With HSE06 ΔSCF on r2SCAN+rVV10 geometries, we obtain for a surface Si atom (bonded to 3 Si, and to O of the adsorbate; 1.4 Å below the adsorbate-free surface's top heavy atom) beside reacted N2O (split into N2 (with no bond to the surface) and O (on Si)) on clean Si(100)-p(2×2) with buckled dimers (coverage 0.85 per nm²) (remark: other products may be lower) a Si 2p3/2 core-level binding energy (CLBE, from the surface's pre-adsorption vacuum level, aligned to one measured peak) of 105.08 eV and a Si 2p3/2 BE shift from the substrate signal of 0.79 eV.